r2SCAN+rVV10 gives Sr3Te2S [P-3m1] (600 K) a median phonon mean free path for heat conduction of 11 nm, a v_median of heat-carrying phonons of 1.8 km s⁻¹ and a median lifetime of the phonons responsible for heat conduction of 5.6 ps.

DFT-r2SCAN predicts that GaO [P4_12_12] has a static relative permittivity of 6.9.

HSE06 + spin-orbit coupling predicts that holes in SnSe5 [C2/m] has a thermopower at 600 K for a doping level of 1e+18 cm⁻³ of 642 uV/K, a thermopower at 600 K for a doping level of 1e+19 cm⁻³ of 449 uV/K, a thermopower at 600 K for a doping level of 1e+20 cm⁻³ of 257 uV/K and a thermopower at 600 K for a doping level of 1e+21 cm⁻³ of 95 uV/K.

DFT-r2SCAN predicts that CaYCuTeS2 [Cmcm] (600 K) has an a-axis lattice thermal conductivity of 1.9 W m-1 K-1, a lattice thermal conductivity along [010] of 0.83 W m-1 K-1 and a phonon thermal conductivity parallel to c of 1.6 W m-1 K-1.

r2SCAN + spin-orbit coupling gives conduction electrons in Sr4Ta2O9 [P6_3/m] a thermopower at 900 K for a doping level of 1e+18 cm⁻³ of -696 uV/K, a thermopower at 900 K for a doping level of 1e+19 cm⁻³ of -498 uV/K, a thermopower at 900 K for a doping level of 1e+20 cm⁻³ of -303 uV/K and a thermopower at 900 K for a doping level of 1e+21 cm⁻³ of -126 uV/K.

r2SCAN and HSE06 predicts that IrTa(PO4)3 [P1] has a strongest infrared line wavenumber of 943 cm^-1, an IIR of the strongest band of 3349 km/mol, a total infrared absorption intensity of 24384 km/mol and a maximum polar-mode LO frequency ωLO of 1247 cm^-1.

DFT-r2SCAN gives skutterudite CoAs3 (remark: without LO-TO splitting) a highest phonon wavenumber at q = 0 (without LO–TO splitting) of 319 cm^-1.

DFT-r2SCAN gives YTaO4 [Cmc21] a Ps of 45.3 μC/cm², an upper limit of the energy barrier to polarisation reversal of 24.2 meV/atom, an upper bound to the double-well depth of the polar distortion of 24.2 meV/atom, an ideal polarisation reversal field (upper limit) of 10.0 MV/cm and an E_nonpolar − E_polar of 24.2 meV/atom.

HSE06 + spin-orbit coupling gives electrons in AgInSeS [Cc] a thermopower at 900 K for a doping level of 1e+18 cm⁻³ of -389 uV/K, a thermopower at 900 K for a doping level of 1e+19 cm⁻³ of -202 uV/K and a thermopower at 900 K for a doping level of 1e+20 cm⁻³ of -72 uV/K.

r2SCAN + spin-orbit coupling gives Sc4GeTe4 [C2/m] (remark: The undoped crystal's own electrons and holes change the coefficient by 10 μV/K or more up to 10²⁰ per cm³ at 300 K, up to 10²⁰ at 600 K and up to 10²⁰ at 900 K, and the second set's often at heavier doping and lower temperature too. Those values, of which some even have their sign reversed, hang on the overlap, and on giving electrons and holes the same relaxation time. r2SCAN can close a real gap. HSE06 gives these bands no gap) a carrier concentration n = p in the undoped material at 300 K of 2.4e+20 cm^-3, a carrier concentration n = p in the undoped material at 600 K of 2.6e+20 cm^-3 and a carrier concentration n = p in the undoped material at 900 K of 3.1e+20 cm^-3.

r2SCAN+rVV10 gives SrInAs [Pnma] a formation energy from the elements of -0.95 eV per atom.

r2SCAN+rVV10 gives SbAsP2 [Cm] (600 K) an ω at 50% κph accumulation (100 nm grains) of 58 cm^-1 and an ω at 90% κph accumulation (100 nm grains) of 132 cm^-1.